low-cristobalite SiO2 (101) facet terminated by single silanols at 4.9/nm², surface O atom (bonded to H and Si, and to Ti of the adsorbate; donating an H bond to O; level with the adsorbate-free surface's top heavy atom) beside intact adsorbed TiBr4, adsorbate coverage of 0.61 per nm² | r²SCAN on r²SCAN+rVV10 geometries | Bader charge of O (ground state) -1.49 e | Bader charge of O (with the core hole, counting its charge) -0.93 e